Zr₂FePdSb₂ [I-42d, no. 122], conduction electrons | r²SCAN + SOC (remark: The undoped crystal's own electrons and holes change the coefficient by 10 μV/K or more up to 10¹⁸ per cm³ at 600 K and up to 10¹⁹ at 900 K, and the second set's often at heavier doping and lower temperature too. Those values hang on the gap, and on giving electrons and holes the same relaxation time. HSE06 gives these bands a gap of 1.12 eV) | highest power factor normalised by the relaxation time at 300 K 7.5 ×10¹⁰ W/(m K² s) | highest power factor normalised by the relaxation time at 600 K 24 ×10¹⁰ W/(m K² s) | highest power factor normalised by the relaxation time at 900 K 45 ×10¹⁰ W/(m K² s)
KMg(NH)(NH₂) [Pnma, no. 62], conduction electrons | HSE06 + SOC | highest power factor normalised by the relaxation time at 300 K 2.7 ×10¹⁰ W/(m K² s) | highest power factor normalised by the relaxation time at 600 K 7.4 ×10¹⁰ W/(m K² s) | highest power factor normalised by the relaxation time at 900 K 13 ×10¹⁰ W/(m K² s)